DFT results

Task: estimate the r2SCAN meta-GGA result for Pd8SnSb2 (space group Cm).
Answer: ΔEf -0.44 eV per atom

Q: What does HSE06 hybrid DFT give for Na₃PaPb₂Se₆ (space group C2/m)?
A: The calculated electronic band gap is 2.23 eV.

Task: estimate the r2SCAN meta-GGA result for S₄SbY₆ (space group Cmcm).
Answer: nearest-neighbour bond length d(Y–S) 2.69 angstrom and nearest-neighbour bond length d(Y–Sb) 3.04 angstrom

Q: What does r2SCAN meta-GGA give for Ga₃La₂Pt₄Ti (space group P-4m2)?
A: The cell volume per atom is 19.7 A^3/atom.